First-principles data

1. Ti6In2N (Fm-3m): PBEsol+DMFT largest lasting moment of a d shell in the paramagnet 0.295 μB, largest instantaneous moment of a d shell 1.653 μB, mass enhancement of the quasiparticles 1.345